## corundum (Al2O3), Si at the Al position next to an O vacancy, charge 0, spin 1/2, about C1 symmetry, nucleus: Al with 5 O at 1.85 to 2.00 Å, 3.48 Å from the atom with the most spin
DD-PBE0 on HSE06 geometries results
remark: this charge is never the stable one; the isotropic part lacks core polarization
²⁷Al isotropic hyperfine coupling constant: 262 MHz
²⁷Al dipolar hyperfine coupling b (A_∥ = a_iso + 2b): 15.6 MHz

## AlN, As at the N position, charge +2, spin 1, about Cs symmetry, nucleus: Al with 3 N at 1.84 to 1.86 Å and 1 As at 2.31 Å, 2.31 Å from the atom with the most spin
r²SCAN on HSE06 geometries results
remark: the isotropic part lacks core polarization
²⁷Al isotropic hyperfine coupling constant: -10.5 MHz
²⁷Al dipolar hyperfine coupling b (A_∥ = a_iso + 2b): 1.11 MHz